Computed values

compound  symmetry  case  method  remark  static relative permittivity
orthorhombic Mg3STe2  Imm2  -  DFT (PBEsol)  -  7.9
BaCdAsF  P4/nmm  +1.5% uniaxial strain along [001], other dimensions held  DFT (PBEsol)  doubtful  20.0
ZnSiO3  Amm2  -  SOGGA  -  6.1
tetragonal CsNa2SbSe4  I-42m  -  DFT (PBEsol)  -  8.1
tetragonal Cd3Be2S3Te2  I-4m2  -  DFT (PBEsol)  doubtful  11.5
rhombohedral SrZnC2O6  R-3  -  r2SCAN+D3(BJ)-ATM  -  11.7
H8NC3Cl  P21/c  +2.4% uniaxial strain along [010]  DFT (PBEsol)  -  4.1
rhombohedral ordered Mg0.5Zn0.5S  R3m  -  DFT (PBEsol)  -  7.9